DFT (r2SCAN) run on N at the Σ9 (221)[1-10] symmetric tilt grain boundary in bcc Mo, most stable interstitial site, one solute atom per 0.89 nm² (remark: this method missed its lab check) finished: segregation energy from an interstitial site in bulk Mo (negative if bound) = -2.38 eV